{"formula": "Al3P2As", "sg": "P3m1, trigonal", "xc": "r2SCAN+D3(BJ)", "static relative permittivity": 9.7}
{"formula": "chalcopyrite NaPN2", "sg": "I-42d", "case": "-1.6% biaxial strain in the (001) plane", "xc": "DFT (PBEsol)", "static relative permittivity": 9.3}
{"formula": "α-NaAlO2", "xc": "DFT (PBE)", "static relative permittivity": 8.8}
{"formula": "AlBN2", "sg": "R3m, rhombohedral", "case": "+0.5% [0001] uniaxial strain", "xc": "DFT (PBEsol)", "static relative permittivity": 10.1}